Cr substituting for Ga in zincblende GaP (F-43m, #216) (spin-5/2 center with charge -2 and near-Td symmetry) was studied in PBEsol on HSE06 geometries, where its total spin-up minus spin-down population of the Cr atoms equals 3.90 electrons, its total spin-up minus spin-down population of the Ga atoms equals 0.52 electrons and its total spin-up minus spin-down population of the P atoms equals 0.58 electrons.